When quartz-type germanium dioxide is calculated with HSE06@PBE, the calculated minimum vertical band gap is 5.358 eV. Measurements on it find a band gap of 6.6 eV (hexagonal, quartz type).

We ran DFT (PBEsol) on a neutral Al antisite on the Ru site in RuAl2 (space group I4/mmm, no. 139) (27-atom supercell at -0.5% (001) epitaxial strain) and found that its average outward breathing displacement of the defect's nearest neighbours is 0.024 angstrom and its largest atomic shift in the host crystal is 0.052 angstrom.

When a neutral missing Sn atom in MgCuSn (space group F-43m, no. 216) (24-atom supercell) is calculated with revTPSS, the electronic DOS in a window of about ±0.4 eV centered on the Fermi energy is 0.357 states/eV per atom.

We ran DFT (r2SCAN) on Cd substituting for In (next to 2 As and 2 Sb) in In4AsSb3 (space group Amm2) (6.25% Cd) and found that its unit-cell edge length a is 4.558 angstrom, its cell length b is 9.068 angstrom, its c is 12.92 angstrom, its average of the 4 shortest interatomic distances from the doping site is 2.776 angstrom and its change in average atomic volume is -0.443 %.

We ran DFT (r2SCAN) on NaLaZr2O6 (space group Imm2, no. 44) (remark: doubtful) and found that its hole effective mass m_h* harmonically averaged over directions is 1.948 m₀.

When Bi8Te5Se (space group P2/m, no. 10) is calculated with PBE+D3 (remark: doubtful: it includes the strain energy of another functional's geometry), the ΔH_mix relative to Bi4Te3 (R-3m) and Bi4Se3 (R-3m) is 0.307 meV per atom.

When a Sb atom occupying a Te lattice site in antifluorite potassium telluride (on 1 of 8 sublattice sites) is calculated with hybrid DFT (HSE06) (remark: doubtful), the net magnetic moment of the simulation cell (spin only) is 1 Bohr magnetons.

We ran HSE06@PBE on the (010) facet of Te2GeO6 (space group P2_1/c, no. 14) (film thickness 13.8 Å) and found that its calculated minimum vertical band gap is 4.022 eV.

When MoAl5 (space group P6_322, no. 182) is calculated with DFT (PBEsol), the electronic DOS in a window of about ±0.4 eV centered on the Fermi energy is 0.201 states/eV per atom.

When a neutral In antisite on the Ga site in In3GaSe2S2 (space group R3m, no. 160) (biaxial ε_∥ = +2.4%, (0001) plane in the ordered lattice's basis, cell size 32 atoms, μ_i at pure-element values) is calculated with rev-vdW-DF2, the formation enthalpy is -0.1 eV.

We ran GFN1-xTB (tight binding) on In3Ga3As2P4 (space group Cm, no. 8) and found that its compression modulus is 67 GPa.

We ran r²SCAN+rVV10 on the (010) facet of TiGeO4 (space group Cmmm, no. 65) (film thickness 12.9 Å) and found that its VBM depth below vacuum is 8.1 eV.